Within DFT (PBEsol), cubic AlRu2Mo [No. 225] is found to have an incompressibility of 265 GPa.